Computed values

According to HSE06, Cs3NaTe4 in Immm has a ΔH_f of -0.9 eV atom⁻¹.

At the r²SCAN level, Y4FeNi3 in I4/mmm, no. 139 shows a ΔH_f of -0.1 eV atom⁻¹.

According to PBEsol, Cs3FeS4 in I4/mmm (remark: not the ground state) has a ΔH_f of -0.7 eV atom⁻¹.

According to PBEsol, NiPtCu6 in P4/nmm, no. 129 has a ΔH_f of -0.1 eV atom⁻¹.

At the PBEsol level, La2ScTe in Cmme, no. 67 shows a ΔH_f of -0.4 eV atom⁻¹.

At the mBEEF level, YbZn2P2 in P-3m1, no. 164 shows a ΔH_f of -0.8 eV atom⁻¹.

At the mBEEF level, Pt3HgIn2 in P4/mmm, no. 123 shows a ΔH_f of -0.2 eV atom⁻¹.

At the MS-PBEl level, CoNiCu3Al5 in Cm, no. 8 (remark: doubtful: it includes the strain energy of another functional's geometry) shows a ΔH_f of -0.4 eV atom⁻¹.